Computed values

## copper magnesium tin selenide in I4̄2m, wavelength: 248
HSE06 with independent particles results
absorption coefficient at 248 nm on HSE06's bands: 69.52 per μm
electronic permittivity by independent particles on HSE06's bands: 6.86

## SnBeAg₂S₄ in I4̄, wavelength: 248
HSE06 with independent particles results
absorption coefficient at 248 nm on HSE06's bands: 35.42 per μm
electronic permittivity by independent particles on HSE06's bands: 5.88